[HSE06 + SOC] InP/In0.75Ga0.25As0.875P0.125 on InP(001): electron barrier from the first layer into the second = -0.372 eV, hole barrier from the first layer into the second = -0.447 eV, calculated first layer's gap = 1.384 eV, calculated second layer's gap = 0.565 eV
[r2SCAN with HSE06 band edges] interface between ErPt2 and Si (110) (remark: this method failed its lab check; 4f levels left out): electron barrier = 0.59 eV, hole barrier = 0.53 eV
[DFT-r2SCAN] chlorine in an interstitial site at the Si(110)/SiO2 interface, abrupt-interface model, 0.8·10¹⁴ at./cm² (remark: another sort of site lies lower; a nearly equal site gives another shift; an idealized interface; this method failed its lab check): segregation energy (from the interior of Si) = -2.43 eV, potential step from the dopant (rise of SiO2's bands against Si's) = 0.14 eV
[r2SCAN+rVV10] As (0001) [R-3m] covered by V5Si3 (110) [I4/mcm]: work of separation = 2.60 J/m², shortest distance across = 2.39 Å, contact potential = -0.27 eV
[DFT-r2SCAN] aluminum sitting on gallium or indium sites where the In0.5Ga0.5P layer meets the underlying GaAs(001), 1.56·10¹⁴ at./cm²: energy relative to the main interface site (in place of Ga, in the interior of GaAs) = 0.10 eV, energy relative to the main interface site (in place of Ga, in the eighth atomic layer of GaAs) = 0.10 eV, energy relative to the main interface site (in place of Ga, in the fourth atomic layer of GaAs) = 0.10 eV, energy relative to the main interface site (in place of Ga, in the second atomic layer of GaAs) = 0.08 eV, energy relative to the main interface site (in place of In, in the first atomic layer of In0.5Ga0.5P) = 0.03 eV, energy relative to the main interface site (in place of Ga, in the first atomic layer of In0.5Ga0.5P) = 0.00 eV
[r2SCAN+rVV10] Fm-3m Pd(111) on R-3c TeO3(0001): shortest distance across = 1.97 Å, interface dipole = -2.79 eV
[r2SCAN+rVV10] monolayer WS2 on Sn(100): unrelaxed work of separation = 0.374 J/m², spacing = 3.389 Å, work function of the contact = 4.240 eV, change of vacuum level on adding the sheet = 0.225 eV
[HSE06 + SOC] GaAs/In0.4375Ga0.5625As0.25P0.75 on a (001) GaAs substrate: electron barrier from the first layer into the second = 0.054 eV, hole barrier from the first layer into the second = 0.290 eV, calculated first layer's gap = 1.304 eV, calculated second layer's gap = 1.648 eV
[r2SCAN+rVV10 with HSE06 band edges] RuAl (110) [Pm-3m]/TiO2 (110) [P42/mnm] (remark: this method failed a lab check: a barrier's change between two metals on one substrate): electron barrier = 0.53 eV, hole barrier = 2.84 eV
[r2SCAN+rVV10 with dielectric-dependent hybrid r2SCAN band edges] CuBr (110) [F-43m]/InGaAs2 (112) [P-4m2] [zincblende (110)] heterojunction (remark: not checked against measurements): valence offset (film less substrate) = -0.79 eV, conduction offset (film less substrate) = 1.30 eV
[dielectric-dependent PBE0] amorphous Ta0.6La0.4O2.1 on Si (remark: a learned potential made the glass; this method failed its lab check): calculated insulator gap = 5.866 eV
[DFT-r2SCAN] Pt3Hf on an a-SiO2 substrate (remark: a learned potential made the glass): effective work function = 4.681 eV, work function of the parted electrode = 4.776 eV, unrelaxed work of separation = 0.748 J/m²
[r2SCAN+rVV10] Ca4Al6O13 (100) [I-43m] covered by LaOF (001) [P4/nmm]: work of separation = 1.15 J/m², shortest distance across = 1.75 Å, interface dipole = 1.70 eV
[r2SCAN+rVV10 with HSE06 band edges] BiOF (001) [P4/nmm]/MoS2 (0001) [R3m] heterojunction: valence offset (film less substrate) = -1.59 eV
[HSE06 + SOC] InAlSb (In content 62.5%)/InAlSb (In content 75%) on a (001) InSb substrate: electron barrier from the first layer into the second = -0.125 eV, hole barrier from the first layer into the second = -0.017 eV, calculated first layer's gap = 0.528 eV, calculated second layer's gap = 0.387 eV
[r2SCAN+rVV10] ZrSiO4 (100) [I41/amd] covered by Ti2AlN (10-10) [P63/mmc] (remark: this method failed a lab check: work of separation): work of separation = 0.78 J/m²
[r2SCAN+rVV10] C (0001) [P63/mmc] covered by MgAg (110) [Pm-3m]: work of separation = 0.34 J/m², shortest distance across = 3.39 Å, contact potential = -0.11 eV
[r2SCAN+rVV10] Pr (0001) [P63/mmc] covered by TaC (100) [Fm-3m]: work of separation = 2.64 J/m², shortest distance across = 2.57 Å, contact potential = 0.31 eV
[r2SCAN+rVV10] Fd-3m MgAl2O4(100) on Fm-3m Pt(100) (remark: an idealized interface; this method failed its lab check): inverse interface capacitance with frozen ions = 1.5 m²/F, added equivalent oxide thickness with frozen ions = 0.5 Å
[r2SCAN with HSE06 band edges] Pb3Nb on amorphous HfO2 (remark: a learned potential made the glass; doubtful): hole barrier = 3.896 eV
[r2SCAN+rVV10] FeAs2 (010) [Pnnm] covered by Cu2ZnGeSe4 (103) [I-42m]: work of separation = 0.90 J/m², shortest distance across = 2.34 Å, interface dipole = -0.13 eV
[r2SCAN+rVV10] Cu2CdSiSe4 (010) [Pmn21] covered by Ni2Si (100) [Pnma]: shortest distance across = 2.25 Å, interface dipole = -0.12 eV
[r2SCAN+rVV10] LaAlO3 (110) [Pm-3m] covered by ZrRh3 (110) [Pm-3m]: shortest distance across = 2.06 Å, interface dipole = 0.19 eV
[r2SCAN+rVV10 with HSE06 band edges] I4/mcm CoSn2(110) on C2/m CuNbO3(021) (remark: this method failed a lab check: a barrier's change between two metals on one substrate): electron barrier = 0.77 eV, hole barrier = 1.47 eV
[DFT-r2SCAN] interface between CoSi and Si (001): interface energy = 1.53 J/m²
[DFT-r2SCAN] interface between Nb5Si3 and GaSb (110): interface energy = 1.23 J/m²
[r2SCAN+rVV10 with HSE06 band edges] YSi (010) [Cmcm]/ZnGeO3 (0001) [R-3] (remark: this method failed a lab check: a barrier's change between two metals on one substrate): electron barrier = -0.22 eV, hole barrier = 4.68 eV
[r2SCAN+rVV10 with HSE06 band edges] Zr (0001) [P63/mmc]/AlInN2 (010) [Pmc21] [wurtzite (10-10)] (remark: this method failed a lab check: a barrier's change between two metals on one substrate): electron barrier = 0.80 eV, hole barrier = 1.72 eV
[dielectric-dependent PBE0] a-B0.6Ga0.4O1.5/1L-MoS2 insulator-semiconductor interface (remark: a learned potential made the glass; this method failed its lab check): calculated insulator gap = 7.347 eV
[dielectric-dependent PBE0] amorphous Sc0.9Lu0.1O1.5 on GaN (remark: a learned potential made the glass): calculated insulator gap = 5.891 eV
[r2SCAN+rVV10] Co (0001) on an Al-terminated Ti2AlC (0001) substrate: spacing = 2.03 Å
[r2SCAN+rVV10 with HSE06 band edges] Yb (100) [Fm-3m]/Ba3SiO5 (001) [I4/mcm] (remark: this method failed a lab check: a barrier's change between two metals on one substrate): electron barrier = 1.66 eV, hole barrier = 3.27 eV